Computed values

formula, case, method, remark, transition level above valence band of 4H-SiC (+2/0) [eV]
interstitial C near SiO₂ on the (0001) and (000-1) faces of 4H-SiC, "1.0 Å into the amorphous SiO2 from interface 1, the Si face, (0001), of 4H-SiC against SiO2, bonded to 1 H + 1 O + 1 Si at charge +2, bonded to 1 O + 3 Si at charge -2", HISS, one site in one model; the defect moves or rebonds away from this site; the same calculation in HSE06 missed its lab check, 0.53